Calculated properties

According to GGA-PBEsol, ScTiB4 (#51) has a volumetric mass density of 4.16 g/cc, a decomposition energy (negative if stable) of 14 meV/atom and a Fermi-level density of states of 0.23 per eV per atom. At the r²SCAN level, layered lithium niobite shows a volumetric mass density of 5.75 g/cc and a cohesion energy of 6.03 eV atom⁻¹. At the r²SCAN level, Er2NiH6 (#139) shows a volumetric mass density of 8.82 g/cc, a decomposition energy (negative if stable) of 47 meV/atom and a Fermi-level density of states of 0.15 per eV per atom. At the r2SCAN+rVV10 level, Ba2Sb3As (#6) shows a volumetric mass density of 5.83 g/cc, a decomposition energy (negative if stable) of 14 meV/atom, a cohesion energy of 3.55 eV atom⁻¹ and a Fermi-level density of states of 0.25 per eV per atom. According to r2SCAN+rVV10, Cs4Zn2SnGeTe8 (Cc) has a volumetric mass density of 4.87 g/cc, a decomposition energy (negative if stable) of 2 meV/atom and a cohesion energy of 2.90 eV atom⁻¹. At the r²SCAN level, Ni5Zn3 (#65) shows a volumetric mass density of 9.01 g/cc, a decomposition energy (negative if stable) of 28 meV/atom, a cohesion energy of 3.62 eV atom⁻¹ and a Fermi-level density of states of 0.66 per eV per atom. According to r²SCAN, TlZn2AuTe4 (#121) has a volumetric mass density of 6.88 g/cc, a decomposition energy (negative if stable) of 73 meV/atom and a cohesion energy of 2.51 eV atom⁻¹. According to r²SCAN, BaGa3AlThN6 (#1) has a volumetric mass density of 6.81 g/cc and a cohesion energy of 5.05 eV atom⁻¹. According to r2SCAN+U, FeSb(P2O7)2 (#33) has a volumetric mass density of 3.52 g/cc and a decomposition energy (negative if stable) of 6 meV/atom. At the r²SCAN level, NaScB4 (P6/mmm) shows a volumetric mass density of 2.84 g/cc, a decomposition energy (negative if stable) of 198 meV/atom, a cohesion energy of 5.28 eV atom⁻¹ and a Fermi-level density of states of 0.37 per eV per atom. At the r²SCAN level, TlAsO2 (#57) shows a volumetric mass density of 6.40 g/cc, a decomposition energy (negative if stable) of 67 meV/atom and a cohesion energy of 3.74 eV atom⁻¹. At the r²SCAN level, zircon-type YAsO4 (I41/amd) shows a volumetric mass density of 4.81 g/cc, a decomposition energy (negative if stable) of -191 meV/atom and a cohesion energy of 5.68 eV atom⁻¹. In experiments on it, the density is 4.87 g/cm³ (chernovite).